PET-MAD-S 1.6 (machine-learned potential) predicts that a W substitutional on Pd (W_Pd) in B2 PdAl (space group #221) (1 of 16 replaced) has a substitution energy of 2.11 eV.
r2SCAN+SOC predicts that neutral antisite Al on the Cu sublattice (Al_Cu) in Al2 Cu1 Ir1 (space group #67) (cell size N_atoms = 32) has a density of states within about 0.4 eV of the Fermi level of 0.224 states/eV per atom.
HSE gives a neutral Nb vacancy (6-fold site) in a sheet of Nb2CSSe (35-atom cell, from the pure elements) (remark: doubtful: it includes the strain energy of another functional's geometry) a formation energy of 6.49 eV.
GGA-PBEsol gives Co1 Ni1 Ta1 (space group #107) a lowest optical phonon at the zone centre (negative if imaginary) of 184.7 cm⁻¹.
DFT-LDA predicts that the (110) B1 C3 Sc3 surface (space group #123) (slab thickness = 4.7 Å) has a calculated band gap of 0.00 eV.
HSE gives a neutral Se vacancy (next to 2 Bi, 2 Se and 3 Sr) in SrAuBiSe3 (space group P21/m) (24-atom cell) a calculated gap between filled and empty levels of 0.000 eV.
r²SCAN predicts that the (110) Fe1 Ir1 Ti2 surface (space group #225) (slab thickness = 6.4 Å) (remark: doubtful) has a calculated band gap of 0.00 eV.
GGA-PBEsol gives Al1 Cl6 Cs2 Li1 (space group #164) a calculated widest gap near the Fermi level of 4.719 eV and a calculated gap between filled and empty levels of 4.719 eV.
As measured, Co (β (HCP), P63/mmc) has a mean surface energy of 2.1 J/m². DFT-LDA gives the (0001) hcp Co surface (slab thickness = 13.9 Å) a surface energy of 2.77 J/m².
DFT-LDA predicts that Nb8RhCo2Sb4 (space group I-42m) has a density of states within about 0.4 eV of the Fermi level of 0.805 states/eV per atom.
r²SCAN predicts that Zn4S3Te (space group Cm) has a calculated band gap of 0.71 eV.
r²SCAN gives the (100) surface of MnAlGe (space group Pnma) (6.2 Å film) (remark: doubtful: a missing or small moment may come from starting with too little spin, or none) a work function of 4.19 eV.
SevenNet-l3i5 (machine-learned potential) gives Ba1 Cd1 O2 (space group #62) a formation energy of -1.81 eV per atom.
TM predicts that the (110) Ba2 Sn1 Zn1 surface (space group #225) (slab thickness = 5.8 Å) (remark: doubtful) has a work function of 2.51 eV.
DFT-LDA predicts that a Zn substitutional on Pt (Zn_Pt) in Pt1 Rh2 Ru1 (space group #139) (20% Zn doping) has a density of states within about 0.4 eV of the Fermi level of 1.103 states/eV per atom.
DFT-LDA predicts that Hf2ZrTiSe8 (space group P2/m) has a calculated band gap of 0.00 eV.
GGA-PBEsol predicts that a (10-10) film of PdAuSb2 (about 15 Å thick, with Sn for the outermost Sb) has a work function of 4.28 eV.
r2SCAN+SOC gives C1 N5 V2 W4 (space group #156) a density of states within about 0.4 eV of the Fermi level of 0.353 states/eV per atom.
rVV10 predicts that a two-dimensional (2D) nanosheet of Se8 Ta1 Zr3 (space group #166) (2-layer-thick film) has a density of states within about 0.2 eV of the Fermi level of 0.370 states/eV per atom.
GGA-PBEsol predicts that a neutral Te vacancy (V_Te) (site 2 of 4) in a sheet of Re1 Te2 (cell size N_atoms = 36) (remark: doubtful) has an electron affinity of 4.03 eV.
MEAM (force field) predicts that Co4Ni (space group C2/m) has a volume of 11.0 Å³ per atom.
r²SCAN gives the (11-20) surface of RhPtCu2 (space group R3m) (6.6 Å film) a work function of 4.64 eV.
vdW-DF predicts that a (001) film of CoNi (about 8 Å thick ({10-11} on the underlying hexagonal axes), with Mn for the outermost Co) has a net magnetic moment of 1.55 μB per atom.
HSEsol gives Fe substituting for V (site 4 of 4) in V15Ru (space group Pm-3m) (1 in 30) a density of states within about 0.4 eV of the Fermi level of 1.038 states/eV per atom.
SG4 gives As2 Mg2 Sc1 (space group #164) a density of states within about 0.4 eV of the Fermi level of 0.450 states/eV per atom.
r2SCAN+rVV10 predicts that the (110) surface of Ti4RhAg (space group P4/mmm) (8.5 Å film) has a density of states within about 0.2 eV of the Fermi level of 1.102 states/eV per atom.
r²SCAN predicts that SrPtZn (space group P4/nmm) has a lattice constant a of 4.375 Å and a lattice constant c of 7.160 Å.
r2SCAN+rVV10 predicts that a neutral native Ge interstitial (Geᵢ) in Ca1 Ge2 P2 (space group #166) (cell size N_atoms = 35) has a density of states within about 0.4 eV of the Fermi level of 0.185 states/eV per atom.
HSE predicts that Ga2 Mg1 Ti2 (space group #127) has a calculated band gap of 0.00 eV.
r²SCAN gives a Zn substitutional on Mn (Zn_Mn) in Au2 Mn1 (space group #62) (1 of 8 replaced) (remark: doubtful: it includes the strain energy of another functional's geometry) a substitution energy of 0.18 eV.
MS1 gives ZrNbAlC (space group P63mc) a density of states within about 0.4 eV of the Fermi level of 0.328 states/eV per atom.
r²SCAN predicts that a neutral Ga vacancy (V_Ga) in Ga1 Ir3 La2 (space group #166) (cell size N_atoms = 24) has a density of states within about 0.4 eV of the Fermi level of 0.531 states/eV per atom.